First-principles data

PBE+D3(BJ) run on TaVS₂Se₂ [P3m1], keeping the TaMoS₂Se₂ lattice finished: average nearest-neighbor distance = 2.453 Å, average distance from the V site to its 6 nearest neighbors = 2.436 Å
DFT-PBEsol run on BiSbTe₃, 2D sheet, under an in-plane biaxial strain of +3% finished: average nearest-neighbor distance = 3.048 Å, thickness d from the bottommost to the topmost atom = 7.230 Å, shortest center-to-vertex distance in the Bi coordination polyhedron = 3.072 Å, distance from Bi to its farthest first-shell neighbor = 3.228 Å
DFT-PBEsol run on zinc hafnium tin oxide Zn₂HfSnO₆ [R3], (112̄0) biaxial strain, ε∥ = +2.4%, ε⊥ = 0 finished: average nearest-neighbor distance = 1.995 Å, shortest center-to-vertex distance in the O coordination polyhedron = 1.966 Å, distance from O to its farthest first-shell neighbor = 2.502 Å
DFT-PBE run on copper gallium tungsten oxide CuGaW₂O₈ [P2], -3% strain along [100], no Poisson relaxation finished: average nearest-neighbor distance = 1.896 Å, shortest center-to-vertex distance in the O coordination polyhedron = 1.823 Å, distance from O to its farthest first-shell neighbor = 2.201 Å
DFT-PBEsol run on AuCu3-type ScIn3 [Pm-3m], on the lattice of YIn3 finished: average nearest-neighbor distance = 3.229 Å, average distance from the Sc site to its 12 nearest neighbors = 3.229 Å
DFT-PBEsol run on tungsten molybdenum sulfide WMoS₄, 2D sheet, uniaxially strained in-plane by +1.5%, normal to a shortest lattice vector, remaining dimensions unchanged finished: average nearest-neighbor distance = 2.403 Å, thickness d from the bottommost to the topmost atom = 3.451 Å, shortest center-to-vertex distance in the Mo coordination polyhedron = 2.374 Å, distance from Mo to its farthest first-shell neighbor = 2.765 Å
DFT-PBE run on MoFeB [Fmmm], +3% biaxial strain in the (001) plane, other dimensions held finished: average nearest-neighbor distance = 2.323 Å, shortest center-to-vertex distance in the Fe coordination polyhedron = 2.320 Å, distance from Fe to its farthest first-shell neighbor = 3.007 Å
DFT-PBE run on TiN (titanium(III) nitride), keeping the TiC lattice finished: average nearest-neighbor distance = 2.167 Å, average distance from the N site to its 6 nearest neighbors = 2.167 Å
DFT-PBEsol run on potassium gallium tantalum chloride K₄GaTaCl₁₂ [R3̄m], keeping the K₄InTaCl₁₂ lattice finished: average nearest-neighbor distance = 2.534 Å, average distance from the Ga site to its 6 nearest neighbors = 2.383 Å
DFT-r2SCAN run on Sc3Y2Al3N8 [Cm], on the lattice of Sc3In2Al3N8 finished: average nearest-neighbor distance = 2.059 Å, average distance from the Y site to its 6 nearest neighbors = 2.283 Å
DFT-PBEsol run on CoPt₃Ge₂Si₂ [Pm], keeping the CoNi₃Ge₂Si₂ lattice finished: average nearest-neighbor distance = 2.287 Å, average distance from the Pt site to its 10 nearest neighbors = 2.535 Å
DFT-PBEsol run on thiospinel nickel cobalt sulphide, +1.6% strain along [110], no Poisson relaxation finished: average nearest-neighbor distance = 2.171 Å, shortest center-to-vertex distance in the S coordination polyhedron = 2.148 Å, distance from S to its farthest first-shell neighbor = 2.230 Å
DFT-r2SCAN run on TaIrTe₄ (tantalum iridium tetratelluride), 2D sheet, under an in-plane biaxial strain of +0.5% finished: average nearest-neighbor distance = 2.700 Å, thickness d from the bottommost to the topmost atom = 3.976 Å, shortest center-to-vertex distance in the Te coordination polyhedron = 2.647 Å, distance from Te to its farthest first-shell neighbor = 2.905 Å
DFT-PBEsol run on MgCu2SnS4 [I-4], +1.5% uniaxial strain along [001], other dimensions held finished: average nearest-neighbor distance = 2.337 Å, shortest center-to-vertex distance in the Sn coordination polyhedron = 2.450 Å, distance from Sn to its farthest first-shell neighbor = 2.450 Å
DFT (LDA) run on Co₄Ni₃Cu intermetallic [Pmmm], +3% strain along [010], no Poisson relaxation finished: average nearest-neighbor distance = 2.396 Å, shortest center-to-vertex distance in the Co coordination polyhedron = 2.394 Å, distance from Co to its farthest first-shell neighbor = 2.505 Å
DFT-PBEsol run on NbWO5 [Amm2], on the lattice of IrWO5 finished: average nearest-neighbor distance = 1.899 Å, average distance from the Nb site to its 6 nearest neighbors = 1.983 Å